Computed values

Calculations on Cd₆HfO₈ [Fm3̄m, cubic] with optB88-vdW yield a formation energy of -1.70 eV per atom.